We ran PET-OMAD-S (machine-learned potential) on a neutral Cu-on-Si antisite (Cu_Si) in kesterite-type copper zinc silicon selenide (32-atom host supercell, chemical potentials taken from the elemental phases) and found that its E_form is 1.41 eV.